1. amorphous Hf0.71Ti0.14Al0.09Zr0.06O1.955: r2SCAN (remark: a learned potential made the glass) static dielectric constant 19.3
2. amorphous Zn0.62In0.21Sn0.17O1.275: r²SCAN with HSE06's shift (remark: a learned potential made the glass) optical constant n at 633 nm 2.098
3. amorphous Se82Si18: a learned potential density ρ 3.554 g/cm³, number density of atoms 30.66 atoms/nm³, average number of nearest neighbors per atom 2.363
4. amorphous Hf0.65Zr0.26La0.09OxNy (N/(N+O) = 0.15): r²SCAN with HSE06's shift (remark: a learned potential made the glass) computed Tauc band gap 3.90 eV, optical constant n at 633 nm 2.244
5. amorphous Al60Si26B14 oxynitride with 33% N: r²SCAN+rVV10 (remark: a learned potential made the glass) density ρ 2.925 g/cm³, Young's modulus E 159 GPa, average cation coordination number 4.14, average bond distance 1.760 Å, per-atom formation energy -2.37 eV/atom
6. amorphous Zn54In22Sn19Ga5 oxide: r²SCAN with HSE06's shift (remark: a learned potential made the glass) optical constant n at 633 nm 2.094
7. amorphous Ge32S38.2Si11Te18.8: r²SCAN+D3 (remark: a learned potential made the glass) ΔE_form -0.240 eV/atom
8. amorphous Al0.55Hf0.45OxNy (N/(N+O) = 0.42): r2SCAN (remark: a learned potential made the glass) static dielectric constant 16.6
9. amorphous Ge33Se6Te61: r²SCAN+rVV10 (remark: a learned potential made the glass) density ρ 5.299 g/cm³, Young's modulus E 21.7 GPa, average number of nearest neighbors per atom 2.71, average bond distance 2.655 Å, per-atom formation energy 0.0389 eV/atom
10. amorphous Al52Si40Sr8 oxynitride with 11% N: r2SCAN (remark: a learned potential made the glass) ΔE_form -2.828 eV/atom
11. amorphous Fe80B13Nb7: r2SCAN (remark: a learned potential made the glass) density ρ 7.574 g/cm³, average number of nearest neighbors per atom 12.4, average bond distance 2.552 Å, per-atom formation energy 0.0725 eV/atom
12. amorphous Si95Y5 oxide: r²SCAN+rVV10 (remark: a learned potential made the glass) density ρ 2.396 g/cm³, Young's modulus E 67.9 GPa, average cation coordination number 4.08, average bond distance 1.665 Å, per-atom formation energy -3.00 eV/atom
13. amorphous Y0.86La0.14O1.5: r2SCAN (remark: a learned potential made the glass) static dielectric constant 19.5
14. amorphous Si0.54Ca0.2Zr0.16B0.1OxNy (N/(N+O) = 0.28): r²SCAN+rVV10 (remark: a learned potential made the glass) average bond distance 1.953 Å, per-atom formation energy -2.56 eV/atom
15. amorphous In0.69Zr0.16Ga0.15O1.58: r²SCAN+rVV10 (remark: a learned potential made the glass) density ρ 6.433 g/cm³, Young's modulus E 111 GPa, average cation coordination number 5.57, average bond distance 2.123 Å, per-atom formation energy -2.16 eV/atom
16. amorphous Ti39Ta35Sc26 oxide: r²SCAN with HSE06's shift (remark: a learned potential made the glass) computed Tauc band gap 4.30 eV, optical constant n at 633 nm 2.206
17. amorphous Ta0.85Ge0.1Si0.05O2.425: r²SCAN with HSE06's shift (remark: a learned potential made the glass) computed Tauc band gap 4.78 eV, optical constant n at 633 nm 2.035
18. amorphous In0.77Ga0.23O1.5: r²SCAN with HSE06's shift (remark: a learned potential made the glass) optical constant n at 633 nm 2.109
19. amorphous Sn0.57Ga0.32Zn0.11O1.73: r2SCAN (remark: a learned potential made the glass) static dielectric constant 14.0
20. amorphous Si0.7Al0.3O1.85: r2SCAN (remark: a learned potential made the glass) static dielectric constant 4.77
21. amorphous Hf55Ta45 oxide: r2SCAN (remark: a learned potential made the glass) static dielectric constant 18.6
22. amorphous Y0.5Zr0.5O1.75: r2SCAN (remark: a learned potential made the glass) static dielectric constant 21.8
23. amorphous Ta0.48Hf0.29Mg0.23O2.01: r²SCAN+rVV10 (remark: a learned potential made the glass) density ρ 7.716 g/cm³, Young's modulus E 117 GPa, average cation coordination number 5.79, average bond distance 2.030 Å, per-atom formation energy -3.23 eV/atom
24. amorphous In0.86Si0.09Zn0.05O1.52: r2SCAN (remark: a learned potential made the glass) static dielectric constant 15.4
25. amorphous Zn0.32Al0.31In0.28Sn0.09O1.385: r2SCAN (remark: a learned potential made the glass) static dielectric constant 11.7
26. amorphous Si0.59Zn0.32Ge0.09O1.68: r²SCAN with HSE06's shift (remark: a learned potential made the glass) computed Tauc band gap 4.53 eV, optical constant n at 633 nm 1.582
27. B20Fe63Ga17 glass: r2SCAN (remark: a learned potential made the glass) density ρ 7.367 g/cm³, average number of nearest neighbors per atom 11.9, average bond distance 2.492 Å, per-atom formation energy -0.00801 eV/atom
28. amorphous Ti0.66W0.22Nb0.12O2.28: r²SCAN+rVV10 (remark: a learned potential made the glass) density ρ 4.709 g/cm³, Young's modulus E 85.8 GPa, average cation coordination number 5.45, average bond distance 1.917 Å, per-atom formation energy -2.94 eV/atom
29. amorphous AlOxNy (N/(N+O) = 0.47): r²SCAN with HSE06's shift (remark: a learned potential made the glass) computed Tauc band gap 4.16 eV, optical constant n at 633 nm 1.882
30. InGaSiOx glass (In:Ga:Si = 67:25:8): r²SCAN with HSE06's shift (remark: a learned potential made the glass) optical constant n at 633 nm 2.020
31. amorphous Hf94Nb6 oxide: r²SCAN with HSE06's shift (remark: a learned potential made the glass) computed Tauc band gap 4.77 eV, optical constant n at 633 nm 2.115
32. amorphous Si68Ca26B6 oxynitride with 45% N: r²SCAN+rVV10 (remark: a learned potential made the glass) average bond distance 1.942 Å, per-atom formation energy -2.18 eV/atom